Simulation summary

Compound	System	Theory	Remark	Quadrupole coupling C_Q of ¹⁷O [MHz]
amorphous InGaZnO4 (cooled at 3 K/ps)	O atom (bonded to 4 In at 2.14 to 2.27 Å), defect-free, quenched sample 1	HSE06 on r2SCAN geometries	such values missed their lab check; a learned potential made the glass; the sign means little, as η is near 1	-2.66